r2SCAN ΔSCF on r2SCAN+rVV10 geometries run on clean MgO(100), surface Mg atom (bonded to 5 O, and to O of the adsorbate; 0.1 Å above the adsorbate-free surface's top heavy atom; one of 4 alike) beside intact adsorbed Ti(OiPr)4, coverage 0.57 per nm² (remark: its lab check passed, but had no case like this; its calibration, in a metal, may not carry over) finished: Mg 2p3/2 BE (vs. E_vac of the adsorbate-free surface, one-point calibration to experiment) = 53.75 eV